Calculated properties

| formula | space group | case | method | elastic Debye temperature [K] |
|---|---|---|---|---|
| La₂AsSe | No. 123 | - | DFT (PBEsol) | 278.4 |
| Y2SnSe | R-3m | - | DFT (r2SCAN) | 268.2 |
| Al₂TeSe₄ | No. 87 | - | DFT (PBEsol) | 241.6 |
| Co₄In₃Ge | No. 47 | - | PET-OMat-S (machine-learned potential) | 298.2 |
| Ga₂AlP₂N | No. 44 | - | MACE-MPA-0 (machine-learned potential) | 455.7 |
| Y₄GeO₈ | No. 12 | - | DFT (PBEsol) | 451.7 |
| BeZn₂HgTe₄ | No. 111 | - | DFT (PBEsol) | 209.3 |
| AgPt₂Si | No. 12 | - | DFT (PBEsol) | 217.2 |
| In₄AlSb₅ | No. 44 | - | DFT (PBEsol) | 208.1 |
| Ti2HfZn | I4/mmm | - | DFT (PBEsol) | 320.9 |
| Ca₂RhPdGa | No. 44 | - | DFT (PBEsol) | 287.8 |
| WMoRh₂ | No. 123 | - | DFT (r2SCAN) | 462.4 |
| Zn4SSe2Te | Amm2 | - | Stillinger-Weber (force field) | 300.7 |
| Sr₂La₂NaLiS₂Se₄ | No. 38 | - | PET-OMat-S (machine-learned potential) | 180.7 |
| magnesium sulphide (MgS) | No. 186 | started as P63mc | PET-OMAD-S (machine-learned potential) | 339.6 |
| scandium(III) selenide (Sc₂Se₃) | No. 11 | - | DFT (PBEsol) | 269.5 |